DFT results

NaCl-type ScAs, pressure: 4 GPa; GGA-PBEsol; density of states within about 0.2 eV of the Fermi level 0.138 states/eV per atom; Drude plasma energy (mean over directions) 3.295 eV; resistivity times mean free path, ρλ (mean over directions) 34.88 10⁻¹⁶ Ω m²
MoW2 (P-3m1), using the TiW2 cell parameters; GGA-PBE; density of states within about 0.2 eV of the Fermi level 0.505 states/eV per atom; mean Fermi velocity 7.611 10⁵ m/s
MoSiC2 (P-4m2); GGA-PBEsol; density of states within about 0.2 eV of the Fermi level 0.540 states/eV per atom
CaPd2Si2 (I4/mmm), using the CaNi2Si2 cell parameters; GGA-PBEsol; density of states within about 0.2 eV of the Fermi level 0.532 states/eV per atom